First-principles data

When Al4 As1 In4 N7 (space group P3m1) is calculated with PET-OMat-S (machine-learned potential), the VRH shear modulus G is 55.11 GPa, the E_VRH is 144.1 GPa, the single-crystal elastic constant C11 is 199.9 GPa, the single-crystal elastic constant C12 is 85.85 GPa, the single-crystal elastic constant C13 is 77.14 GPa and the single-crystal elastic constant C33 is 243.9 GPa.

We ran SevenNet-l3i5 (machine-learned potential) on a neutral Mg-on-Sn antisite in MgSnN2 (space group R3m) (28-atom cell, from the pure elements) and found that its formation energy E_f is 0.71 eV.

When the (0001) surface of hcp Ni (space group P63/mmc) (15.9 Å film) is calculated with LDA, the surface energy σ is 2.42 J m-2. In the lab, Ni (Fm-3m) shows a mean surface energy of 2.28 J/m².

When Cu2 La1 Ni3 (space group P6/mmm) is calculated with LDA, the formation energy is -0.21 eV atom⁻¹. In the lab, it shows a formation enthalpy of -128.3 kJ/mol (298 K).

We ran HSE06@PBE on a neutral indium monovacancy (V_In) in Ga2 In1 N3 (space group I-4m2) (30-site supercell) and found that its computed E_LUMO − E_HOMO is 0.492 eV, its cell spin magnetic moment is 3 μ_B and its maximum site-projected spin moment is 0.220 μ_B.

When a neutral interstitial oxygen atom (O_i) in Bi1 Sb3 Se6 (space group Cm) (30-site supercell) is calculated with HSE06@PBE, the computed widest gap in the density of states around E_F is 0.267 eV and the computed E_LUMO − E_HOMO is 0.267 eV.

When Ge1 N2 O1 Si1 (space group Cc) is calculated with WC (remark: doubtful: it includes the strain energy of another functional's geometry), the enthalpy of mixing ΔH_mix from the Cmc21 end members Ge2N2O and Si2N2O is 1.107 meV atom⁻¹.

When titanium-site scandium (Sc_Ti) in cubic strontium titanium oxide (space group Pm-3m) (1 of 8 replaced) is calculated with PBEsol, the a is 3.920 Å, the average distance from the dopant site to its 6 nearest neighbors is 2.034 Å and the ΔV_atom/V_atom is 1.854 %.

We ran PET-OMAD-S (machine-learned potential) on the (0001) surface of hcp scandium (film thickness 5.1 Å) and found that its surface energy σ is 1.09 J m-2.

We ran revPBE on the (10-10) surface of hexagonal cadmium(II) sulfide (film thickness 10.9 Å) and found that its electron affinity (EA) is 4.38 eV. Measurements on CdS (P63mc) find an electron affinity of 4.5 eV (approximate value).

When a (100) film of ZrO2 (about 8 Å thick, with Se for the outermost O) is calculated with MS2, the computed lowest direct bandgap is 2.280 eV.

We ran PBEsol on Al1 As5 In6 P2 (space group Cm) and found that its computed E_LUMO − E_HOMO is 0.134 eV.